With DFT-r2SCAN, we obtain for C₁₂H₃₂N₂O₂₀P₄Sn₆ (#2) a r2SCAN gap without the coupling of 3.94 eV.
Experimentally, ZnO (wurtzite, P63mc) has a band gap of 3.37 eV (bulk). Calculations on ZnO (P3m1) with DFT-r2SCAN yield a r2SCAN gap without the coupling of 1.16 eV.
Calculations on caesium lanthanum sulfate (#14) with DFT-r2SCAN yield a r2SCAN gap without the coupling of 5.28 eV.
Calculations on diamminemagnesium chloride (#74) with DFT-r2SCAN yield a r2SCAN gap without the coupling of 5.61 eV.
Calculations on BeGa₂Te₄ (#82) with DFT-r2SCAN yield a r2SCAN gap without the coupling of 1.19 eV.
With DFT-r2SCAN, we obtain for NaLuAs₂O₇ (#5) a r2SCAN gap without the coupling of 4.39 eV.
With DFT-r2SCAN, we obtain for GaAlTe₂ (#187) a r2SCAN gap without the coupling of 0.85 eV.
With DFT-r2SCAN, we obtain for LaGeO₃Cl (#12) a r2SCAN gap without the coupling of 4.66 eV.
With DFT-r2SCAN, we obtain for monoclinic dilithium hexafluorozirconate (#14) a r2SCAN gap without the coupling of 7.05 eV.
With DFT-r2SCAN, we obtain for Ca2ZnO3 (Cmc21) a r2SCAN gap without the coupling of 2.97 eV.
With DFT-r2SCAN, we obtain for BaGa₂O(BO₃)₂ (#155) a r2SCAN gap without the coupling of 4.55 eV.
Calculations on Sr₂SnS₄ (#11) with DFT-r2SCAN yield a r2SCAN gap without the coupling of 2.59 eV.
Calculations on Ge₇Si₉ (#1) with DFT-r2SCAN yield a r2SCAN gap without the coupling of 0.73 eV.
Calculations on C₁₈H₂₄N₂O₁₀S₂ (#2) with DFT-r2SCAN yield a r2SCAN gap without the coupling of 3.28 eV.
With DFT-r2SCAN, we obtain for CuAuCl₄ (#15) a r2SCAN gap without the coupling of 0.65 eV.
With DFT-r2SCAN, we obtain for Li₃VO₄·6H₂O (#146) a r2SCAN gap without the coupling of 4.52 eV.